formula, symmetry, theory, result
Ba₂NiH₆, "Cmce, #64", r2SCAN, mean Bader charge on barium atoms 1.45 e; mean Bader charge on nickel atoms 0.22 e; mean Bader charge on hydrogen atoms -0.52 e
Ca₃CuAu, "C2/m, #12", r2SCAN, mean Bader charge on calcium atoms 1.17 e; mean Bader charge on copper atoms -1.45 e; mean Bader charge on gold atoms -2.06 e
LaMoN₃, "R3c, #161", r2SCAN, conduction-band density-of-states effective mass 4.5 m_e; conduction-band effective DOS at 300 K 2.4e+20 per cm³; CB1–CB2 separation 0.00 eV; effective hole mass 1.3 m_e; density-of-states mass md* for holes 2.8 m_e; effective valence band density of states (300 K) 1.2e+20 per cm³
K₂SnSb₂Se₆, "P3̄, #147", r²SCAN + spin-orbit coupling, r2SCAN gap with SOC 0.89 eV